Simulation summary

an isolated pair of neutral Ca and Mn atoms, lowest electronic state found, relative to the separate atoms by scalar-relativistic LDA (remark: not checked against measurements) → V(r = 1.8 Å) 0.297 eV, V(r = 2 Å) -0.201 eV, V(r = 2.2 Å) -0.324 eV, V(r = 2.4 Å) -0.258 eV, V(r = 2.6 Å) -0.494 eV, V(r = 2.8 Å) -0.542 eV